Formula  Symmetry  System  Theory  Result
YbCoGe2  Cmcm  -  DFT-r2SCAN  ρ 8.94 g/cm³; formation energy with respect to competing phases 13 meV/atom; cohesive energy Ec 4.13 eV/atom; N(EF) 0.86 per eV per atom
ZnNiSi2O6  C2/c  -  r²SCAN+U  ΔHf -2.5 eV/atom
beta-HfMo2O8  C2/c  -  DFT-r2SCAN  ρ 5.83 g/cm³; formation energy with respect to competing phases -6 meV/atom; cohesive energy Ec 6.22 eV/atom
Cs2Ba4Sc20Hf2Ge6N17  I4/mmm  -  DFT-r2SCAN  E_surf for the lowest-energy termination of the most easily formed face 0.04 J m⁻²
SmGaN (110) surface  P4/nmm  -  DFT-r2SCAN  electron work function 2.6 eV
Ba10Ge2O11  R-3m  -  r²SCAN+rVV10  compression modulus 78 GPa
CuIn(CO3)2  R-3  -  DFT-HSE06  calculated minimum direct energy gap 2.63 eV; calculated band gap including spin-orbit coupling 2.59 eV; ρ 4.61 g/cm³; formation energy with respect to competing phases -3 meV/atom
Zr8Si7Te9  P-4m2  -  r²SCAN+rVV10  ρ 6.23 g/cm³; formation energy with respect to competing phases 32 meV/atom; cohesive energy Ec 5.24 eV/atom; N(EF) 0.24 per eV per atom
Tl2WO6  Pbcn  -  DFT-r2SCAN  atomic volume 13 Å3/atom
AlB2P3  Cc  -  DFT-r2SCAN  compression modulus 131 GPa
V16Mo16O87Te  Cm  -  r²SCAN+rVV10  ΔHf -2.2 eV/atom
BaAc2S4  I-42d  -  r²SCAN+rVV10  elastic shear modulus 35 GPa; Young's modulus E 89 GPa
Mg16TcSb7N24 (010) surface  Pm  -  DFT-r2SCAN  specific surface energy 1.4 J m⁻²
Mg4Ta6Mo6InGeC9  P1  -  DFT-r2SCAN  ΔHf -0.4 eV/atom
Cs2AgLaCl6  Fm-3m  -  a fit to the RPA's screening (on r²SCAN's bands)  inverse screening radius 1.24 Å⁻¹
Pd12Cu3Sb4 (12-30) surface  P6_3/m  slab: large  learned potential, on a structure that it relaxed and DFT didn't  ΔE_H* (MLFF energy and relaxation, not DFT-relaxed) -0.61 eV; ΔE_S* (MLFF energy and relaxation, not DFT-relaxed) -1.91 eV; MLIP-predicted adsorption energy difference (H minus S) at the MLIP-optimized geometry without DFT reoptimization 1.30 eV